Calculated properties

CH$_{3}$CH$_{2}$I* → CH$_{3}$CHI* + H* on Rh(111) precovered with 9.9 CO/nm², periodic surface cell of 1.01 square nanometres
functional: harmonic transition-state theory on optB88-vdW//rev-vdW-DF2
remark: the same calculation in rev-vdW-DF2 missed its lab check on clean surfaces' barriers
log10 of the forward rate constant in s⁻¹ (200 °C): -1.5
log10 of the forward rate constant in s⁻¹ (300 °C): 0.9
log10 of the forward rate constant in s⁻¹ (400 °C): 2.5
log10 of the reaction probability per collision from the gas (300 °C, if the layer doesn't block it): -8.3

the reaction CH3CH2I* → CH3CHI* + H* on Mo(110) precovered with 2.3 acac per nm², 1.75 nm² cell, acac: acetylacetonate
functional: harmonic transition-state theory on r2SCAN+rVV10//rev-vdW-DF2
remark: the same calculation in rev-vdW-DF2 missed its lab check on clean surfaces' barriers; the layer has a lower arrangement that the search missed
log10 of the forward rate constant in s⁻¹ (200 °C): 3.0
log10 of the forward rate constant in s⁻¹ (300 °C): 4.6
log10 of the forward rate constant in s⁻¹ (400 °C): 5.7

the reaction HCOOH* → CHOH* + O* on Ru(0001) precovered with 1.9 chd per nm², 1.59 nm² cell, chd: 1,3-cyclohexadiene
functional: harmonic transition-state theory on RPBE//rev-vdW-DF2
log10 of the forward rate constant in s⁻¹ (200 °C): 2.6
log10 of the forward rate constant in s⁻¹ (300 °C): 4.3
log10 of the forward rate constant in s⁻¹ (400 °C): 5.5

the reaction Ir(EtCp)(cod)* → Ir(cod)* + (EtCp)* on Ir(211) precovered with 7.7 CO per nm², 1.82 nm² cell, cod: 1,5-cyclooctadiene
functional: harmonic transition-state theory on r2SCAN+rVV10//rev-vdW-DF2
remark: the same calculation in rev-vdW-DF2 missed its lab check on clean surfaces' barriers; DFT didn't follow the whole path; may be too fast, as any rise to the separated fragments isn't counted
log10 of the forward rate constant in s⁻¹ (200 °C): 3.7
log10 of the forward rate constant in s⁻¹ (300 °C): 5.3
log10 of the forward rate constant in s⁻¹ (400 °C): 6.5